When a neutral As self-interstitial (As_i) in AsSr2 in I4/mmm (30 atoms per supercell) is calculated with r²SCAN, the largest shift of a host atom is 1.180 Å.

We ran r²SCAN on Ca2LaMg3 in P4/mmm and found that its density of states within about 0.2 eV of the Fermi level is 0.941 states/eV per atom.

When Nb2S3 in C2/m is calculated with GGA-PBEsol, the volume is 17.2 Å³ per atom.

When a NiRuSi2Ta2(11-20) slab in R3m (film thickness 8.1 Å) is calculated with GGA-PBEsol, the electron affinity is 4.19 eV.

When an AgAuPt2Sc4(11-20) slab in R-3m (film thickness 4.7 Å) is calculated with HSE, the calculated band gap is 0.00 eV.

We ran SevenNet-l3i5 (machine-learned potential) on Re substituting for Cu in Au3Cu in Pm-3m (1 in 8) and found that its substitution energy is 2.61 eV.

When a F4O2Rb2Te(110) slab in C2/m (film thickness 15.6 Å) is calculated with HSE, the mean distance to the nearest neighbour is 2.121 Å, the distance between the film's outermost nuclei is 13.70 Å and the shortest distance between two atoms is 1.795 Å.

We ran HISS+SOC on the (010) surface of BiIn2GaS6 in P21/m (3.8 Å film) and found that its calculated smallest direct gap is 3.364 eV.

When a Ni substitutional on Fe (NiFe) (site 2 of 2) in Fe4PdPt5 in P4/mmm (12.5% Ni-doped) is calculated with r²SCAN, the density of states within about 0.4 eV of the Fermi level is 0.701 states/eV per atom, the spin polarisation near the Fermi level is -42.62 %, the net spin moment of the cell is 27.44 μB and the largest spin moment on one atom is 3.419 μB.

When a neutral Pd vacancy (site 1 of 2) in Pd3NiS4 in P42/m (32-atom cell, from the pure elements) is calculated with HSE (remark: doubtful: it includes the strain energy of another functional's geometry), the formation energy is 3.73 eV.

We ran r²SCAN+rVV10 on the (10-10) surface of PdNi5 in P-3m1 (6.6 Å film) and found that its density of states within about 0.2 eV of the Fermi level is 1.022 states/eV per atom, its spin polarisation near the Fermi level is -71.95 % and its largest spin moment on one atom is 0.978 μB.

We ran HSE on an AsS5Sc6(010) slab in C2/m (film thickness 16.5 Å) and found that its calculated band gap is 0.00 eV.

When BiSn4Te5 in I4/m is calculated with HSE, the calculated band gap is 0.00 eV.

When a Sb substitutional on Mg (SbMg) in LaMgNO in Pca2_1 (1-in-8 replacement) is calculated with r²SCAN, the lattice constant a is 5.673 Å, the lattice constant b is 8.234 Å, the lattice constant c is 5.444 Å, the mean distance from the doped site to its 4 nearest neighbours is 2.298 Å and the change in volume per atom is 1.137 %.

When Al5Co2 (P63/mmc) is measured, the formation enthalpy is -70 kcal/mol (298 K). We ran BLYP on Al5Co2 in P6_3/mmc (remark: doubtful: it includes the strain energy of another functional's geometry) and found that its formation energy is -0.47 eV per atom.

When the (110) surface of Mo2RhNi in Pmmm (6.6 Å film) is calculated with HSE (remark: doubtful: it includes the strain energy of another functional's geometry), the surface energy is 2.70 J/m².